{"formula": "Rb2CrU2Se6", "sg": "C2/m, #12", "xc": "r2SCAN+rVV10", "energy above the convex hull [meV per atom]": 48, "E_coh [eV atom⁻¹]": 4.45, "crystal density [g/cm^3]": 5.65, "spin-orbit-corrected formation energy per atom [eV atom⁻¹]": -1.388}
{"formula": "AgCu2TeO6", "sg": "C2/c, #15", "xc": "r2SCAN shifted to the HSE06 gap", "static refractive index n(0)": 2.55, "electronic part of the relative permittivity (εel)": 6.52, "index of refraction n for 589 nm light": 3.58, "birefringence in the long-wavelength limit": 0.295, "birefringence value (Δn) at λ = 589 nm": 3.271, "absorption threshold for vertical transitions at α = 1 μm⁻¹ [eV]": 1.79}